Simulation summary

Q: What does MACE-MPA-0 (machine-learned potential) give for ZrNbVN3 (P6322)?
A: The mean atomic volume is 11 A^3/atom.

Q: What does r2SCAN give for SrHfAs2O8 (#164)?
A: The mean atomic volume is 15 A^3/atom.

Q: What does r2SCAN give for Zr2Se (#194) (+1.5% (11-20) biaxial strain, out-of-plane dimension fixed) (remark: without LO-TO splitting)?
A: The highest optical phonon frequency at Γ is 227 cm-1.

Q: What does r2SCAN give for Hg3SSe2 (#36) (remark: without LO-TO splitting)?
A: The highest optical phonon frequency at Γ is 257 cm-1.

Task: estimate the MACE-MPA-0+D3(BJ) (machine-learned potential) result for Ba2AlO3Br (P4/nmm).
Answer: softest optical mode frequency at q = 0 (negative if unstable) 35.85 cm-1

Task: estimate the BEEF-vdW result for BaSr3Zn2 (P4mm).
Answer: density of electronic states g(E) within roughly 0.2 eV on either side of the Fermi level 0.903 states/eV per atom

Q: What does PBEsol give for Ni5PtB6 (Cm)?
A: The mean atomic volume is 9 A^3/atom.

Task: estimate the BEEF-vdW result for W2VC2Si (#8).
Answer: density of electronic states g(E) within roughly 0.2 eV on either side of the Fermi level 0.542 states/eV per atom